When La6Zn5Al (#65) is calculated with r2SCAN, the 5d orbital population per La atom (occupied states) is 2.6, the centroid of the occupied La 5d PDOS (EF = 0) is -1.61 eV, the 4f orbital population per La atom (occupied states) is 0.2, the centroid of the occupied La 4f PDOS (EF = 0) is -0.95 eV, the 3d orbital population per Zn atom (occupied states) is 9.9 and the centroid of the occupied Zn 3d PDOS (EF = 0) is -7.19 eV.
We ran r2SCAN on Zr2VPd9 (#123) and found that its 4d orbital population per Zr atom (occupied states) is 2.8, its centroid of the occupied Zr 4d PDOS (EF = 0) is -3.37 eV, its 3d orbital population per V atom (occupied states) is 3.6, its centroid of the occupied V 3d PDOS (EF = 0) is -1.83 eV, its 4d orbital population per Pd atom (occupied states) is 9.3 and its centroid of the occupied Pd 4d PDOS (EF = 0) is -3.32 eV.
When ScInGe (#63) is calculated with r2SCAN, the 4s orbital population per Ge atom (occupied states) is 1.4, the centroid of the occupied Ge 4s PDOS (EF = 0) is -8.47 eV, the 4p orbital population per Ge atom (occupied states) is 3.1 and the centroid of the occupied Ge 4p PDOS (EF = 0) is -2.72 eV.
When C8H18N2O4 (#12) is calculated with r²SCAN+rVV10, the 2p orbital population per N atom (occupied states) is 3.7 and the centre of gravity of the occupied N 2p states with respect to the top of the valence band is -6.54 eV.
When Sr3Sn2As4 (#14) is calculated with r²SCAN+rVV10, the 5s orbital population per Sn atom (occupied states) is 1.3, the centre of gravity of the occupied Sn 5s states with respect to the top of the valence band is -7.85 eV, the 5p orbital population per Sn atom (occupied states) is 2.4, the 4s orbital population per As atom (occupied states) is 1.7, the centre of gravity of the occupied As 4s states with respect to the top of the valence band is -10.05 eV and the 4p orbital population per As atom (occupied states) is 4.3.
We ran r2SCAN on Ac3Cu2AlO9 (#164) and found that its 3d orbital population per Cu atom (occupied states) is 8.9, its centre of gravity of the occupied Cu 3d states with respect to the top of the valence band is -3.48 eV, its 3p orbital population per Al atom (occupied states) is 0.6, its centre of gravity of the occupied Al 3p states with respect to the top of the valence band is -3.89 eV, its 6d orbital population per Ac atom (occupied states) is 1.0 and its centre of gravity of the occupied Ac 6d states with respect to the top of the valence band is -2.70 eV.
When C3H9AsN6O4 (P-1) is calculated with r²SCAN+rVV10, the 4p orbital population per As atom (occupied states) is 1.2, the centre of gravity of the occupied As 4p states with respect to the top of the valence band is -5.10 eV, the 2p orbital population per O atom (occupied states) is 5.0, the centre of gravity of the occupied O 2p states with respect to the top of the valence band is -2.92 eV, the 2p orbital population per N atom (occupied states) is 4.0 and the centre of gravity of the occupied N 2p states with respect to the top of the valence band is -4.62 eV.
We ran r2SCAN on MgMo4Ir5 (P4/mmm) and found that its 4d orbital population per Mo atom (occupied states) is 5.2, its centroid of the occupied Mo 4d PDOS (EF = 0) is -3.02 eV, its 5d orbital population per Ir atom (occupied states) is 7.9 and its centroid of the occupied Ir 5d PDOS (EF = 0) is -3.33 eV.
When RhPt2Cu (#166) is calculated with r2SCAN, the 4d orbital population per Rh atom (occupied states) is 8.2, the centroid of the occupied Rh 4d PDOS (EF = 0) is -2.74 eV, the 5d orbital population per Pt atom (occupied states) is 9.0, the centroid of the occupied Pt 5d PDOS (EF = 0) is -3.65 eV, the 3d orbital population per Cu atom (occupied states) is 9.7 and the centroid of the occupied Cu 3d PDOS (EF = 0) is -2.45 eV.
We ran r2SCAN on Ca3Tm2UN6 (#12) and found that its 5d orbital population per Tm atom (occupied states) is 1.6, its centre of gravity of the occupied Tm 5d states with respect to the top of the valence band is -1.84 eV, its 6d orbital population per U atom (occupied states) is 2.0, its centre of gravity of the occupied U 6d states with respect to the top of the valence band is -2.32 eV, its 5f orbital population per U atom (occupied states) is 2.6 and its centre of gravity of the occupied U 5f states with respect to the top of the valence band is -0.97 eV.
When Sr2ZnSn2 (#12) is calculated with r2SCAN, the 3d orbital population per Zn atom (occupied states) is 10, the centroid of the occupied Zn 3d PDOS (EF = 0) is -7.76 eV, the 5s orbital population per Sn atom (occupied states) is 1.7, the centroid of the occupied Sn 5s PDOS (EF = 0) is -7.55 eV, the 5p orbital population per Sn atom (occupied states) is 3.8 and the centroid of the occupied Sn 5p PDOS (EF = 0) is -2.27 eV.
When Li2Sb (#190) is calculated with r2SCAN, the 5s orbital population per Sb atom (occupied states) is 1.7, the centroid of the occupied Sb 5s PDOS (EF = 0) is -8.97 eV, the 5p orbital population per Sb atom (occupied states) is 4.3 and the centroid of the occupied Sb 5p PDOS (EF = 0) is -2.17 eV.
When AgCu3Se3 (#148) is calculated with r2SCAN, the 4d orbital population per Ag atom (occupied states) is 9.8, the centroid of the occupied Ag 4d PDOS (EF = 0) is -3.79 eV, the 3d orbital population per Cu atom (occupied states) is 9.7, the centroid of the occupied Cu 3d PDOS (EF = 0) is -2.52 eV, the 4p orbital population per Se atom (occupied states) is 4.8 and the centroid of the occupied Se 4p PDOS (EF = 0) is -3.46 eV.
When PdAg3Au8 (P-1) is calculated with r2SCAN, the 4d orbital population per Pd atom (occupied states) is 9.5, the centroid of the occupied Pd 4d PDOS (EF = 0) is -2.17 eV, the 4d orbital population per Ag atom (occupied states) is 9.9, the centroid of the occupied Ag 4d PDOS (EF = 0) is -4.57 eV, the 5d orbital population per Au atom (occupied states) is 9.8 and the centroid of the occupied Au 5d PDOS (EF = 0) is -4.25 eV.
We ran r²SCAN+rVV10 on IrI3 (#12) and found that its 5d orbital population per Ir atom (occupied states) is 7.8, its centre of gravity of the occupied Ir 5d states with respect to the top of the valence band is -2.54 eV, its 5p orbital population per I atom (occupied states) is 5.1 and its centre of gravity of the occupied I 5p states with respect to the top of the valence band is -2.94 eV.
When La2ScAs2 (P4/mbm) is calculated with r²SCAN+rVV10, the 5d orbital population per La atom (occupied states) is 2.2, the 4f orbital population per La atom (occupied states) is 0.2, the centroid of the occupied La 4f PDOS (EF = 0) is -2.15 eV, the 3d orbital population per Sc atom (occupied states) is 1.6, the centroid of the occupied Sc 3d PDOS (EF = 0) is -1.63 eV and the 4s orbital population per As atom (occupied states) is 1.5.
We ran r2SCAN on Ca3Co4Ga2 (#12) and found that its 3d orbital population per Co atom (occupied states) is 7.9, its centroid of the occupied Co 3d PDOS (EF = 0) is -1.86 eV, its 4s orbital population per Ga atom (occupied states) is 1.5, its centroid of the occupied Ga 4s PDOS (EF = 0) is -6.73 eV, its 4p orbital population per Ga atom (occupied states) is 3.0 and its centroid of the occupied Ga 4p PDOS (EF = 0) is -2.55 eV.
When KPbVCl6 (#149) is calculated with r²SCAN+U+rVV10, the 3p orbital population per K atom (occupied states) is 6.0, the centre of gravity of the occupied K 3p states with respect to the top of the valence band is -12.33 eV, the 6s orbital population per Pb atom (occupied states) is 2.0, the centre of gravity of the occupied Pb 6s states with respect to the top of the valence band is -6.38 eV, the 6p orbital population per Pb atom (occupied states) is 1.2 and the 3d orbital population per V atom (occupied states) is 3.4.
When C8H9Cl2NO4 (#2) is calculated with r²SCAN+rVV10, the 2p orbital population per C atom (occupied states) is 2.5, the centre of gravity of the occupied C 2p states with respect to the top of the valence band is -5.61 eV, the 1s orbital population per H atom (occupied states) is 0.6, the centre of gravity of the occupied H 1s states with respect to the top of the valence band is -6.09 eV, the 2p orbital population per O atom (occupied states) is 4.6 and the centre of gravity of the occupied O 2p states with respect to the top of the valence band is -4.25 eV.
When LaZn11Ge (#12) is calculated with r2SCAN, the 5d orbital population per La atom (occupied states) is 3.3, the centroid of the occupied La 5d PDOS (EF = 0) is -2.42 eV, the 4f orbital population per La atom (occupied states) is 0.2, the centroid of the occupied La 4f PDOS (EF = 0) is -1.68 eV, the 3d orbital population per Zn atom (occupied states) is 10 and the centroid of the occupied Zn 3d PDOS (EF = 0) is -7.85 eV.
When Fe14AlSi (#123) is calculated with r2SCAN, the 3d orbital population per Fe atom (occupied states) is 6.8, the centroid of the occupied Fe 3d PDOS (EF = 0) is -2.49 eV, the 3p orbital population per Al atom (occupied states) is 2.8, the centroid of the occupied Al 3p PDOS (EF = 0) is -3.77 eV, the 3p orbital population per Si atom (occupied states) is 3.3 and the centroid of the occupied Si 3p PDOS (EF = 0) is -4.50 eV.
We ran r²SCAN+rVV10 on C30H32N6O2 (#2) and found that its 2p orbital population per N atom (occupied states) is 3.1 and its centre of gravity of the occupied N 2p states with respect to the top of the valence band is -4.69 eV.
When Ca3YAu4 (#229) is calculated with r2SCAN, the 4d orbital population per Y atom (occupied states) is 2.3, the centroid of the occupied Y 4d PDOS (EF = 0) is -2.34 eV, the 5d orbital population per Au atom (occupied states) is 9.8 and the centroid of the occupied Au 5d PDOS (EF = 0) is -4.79 eV.
We ran r2SCAN on TlSr2Nb3O10 (#123) and found that its 2p orbital population per O atom (occupied states) is 4.9 and its centre of gravity of the occupied O 2p states with respect to the top of the valence band is -2.15 eV.
When LaAuAsO (#129) is calculated with r2SCAN, the 5d orbital population per La atom (occupied states) is 1.4, the centroid of the occupied La 5d PDOS (EF = 0) is -3.89 eV, the 4f orbital population per La atom (occupied states) is 0.2, the centroid of the occupied La 4f PDOS (EF = 0) is -2.83 eV, the 5d orbital population per Au atom (occupied states) is 9.6 and the centroid of the occupied Au 5d PDOS (EF = 0) is -4.65 eV.
When ScTaB4 (#71) is calculated with r2SCAN, the 3d orbital population per Sc atom (occupied states) is 2.0, the centroid of the occupied Sc 3d PDOS (EF = 0) is -3.69 eV, the 5d orbital population per Ta atom (occupied states) is 3.8, the centroid of the occupied Ta 5d PDOS (EF = 0) is -4.19 eV, the 2p orbital population per B atom (occupied states) is 2.5 and the centroid of the occupied B 2p PDOS (EF = 0) is -5.34 eV.
We ran r²SCAN+rVV10 on Ba6As2P (#14) and found that its 3p orbital population per P atom (occupied states) is 5.0 and its centroid of the occupied P 3p PDOS (EF = 0) is -1.98 eV.
When Ca10V6O25 (#147) is calculated with r2SCAN, the 3d orbital population per V atom (occupied states) is 3.0, the centre of gravity of the occupied V 3d states with respect to the top of the valence band is -4.15 eV, the 2p orbital population per O atom (occupied states) is 5.0 and the centre of gravity of the occupied O 2p states with respect to the top of the valence band is -2.97 eV.
When Na3VOS3 (#62) is calculated with r2SCAN, the 3d orbital population per V atom (occupied states) is 3.5, the centre of gravity of the occupied V 3d states with respect to the top of the valence band is -2.77 eV, the 2p orbital population per O atom (occupied states) is 4.8, the centre of gravity of the occupied O 2p states with respect to the top of the valence band is -3.47 eV, the 3p orbital population per S atom (occupied states) is 4.9 and the centre of gravity of the occupied S 3p states with respect to the top of the valence band is -1.39 eV.
When Sr2Cu4AlSi (#164) is calculated with r2SCAN, the 3d orbital population per Cu atom (occupied states) is 9.8, the centroid of the occupied Cu 3d PDOS (EF = 0) is -3.49 eV, the 3p orbital population per Al atom (occupied states) is 3.1, the centroid of the occupied Al 3p PDOS (EF = 0) is -2.55 eV, the 3p orbital population per Si atom (occupied states) is 3.9 and the centroid of the occupied Si 3p PDOS (EF = 0) is -3.14 eV.
We ran r2SCAN on Pr2CBr (P63/mmc) and found that its 5d orbital population per Pr atom (occupied states) is 2.0, its centroid of the occupied Pr 5d PDOS (EF = 0) is -2.34 eV, its 2p orbital population per C atom (occupied states) is 3.2, its centroid of the occupied C 2p PDOS (EF = 0) is -1.82 eV, its 4p orbital population per Br atom (occupied states) is 5.3 and its centroid of the occupied Br 4p PDOS (EF = 0) is -5.88 eV.
We ran r2SCAN on MoRu5Ga4 (#123) and found that its 4p orbital population per Ga atom (occupied states) is 2.0 and its centroid of the occupied Ga 4p PDOS (EF = 0) is -4.05 eV.